Computed values

compound, theory, remark, E_m(Au_Rh–V_Rh) along [001] [eV], E_m(Au_Rh–V_Rh) along [13̄0] [eV]
Au diffusion along the Σ5 (310)[001] symmetric tilt grain boundary in fcc Rh, DFT-PBEsol, the same calculation in r2SCAN missed its lab check, 1.46, 1.43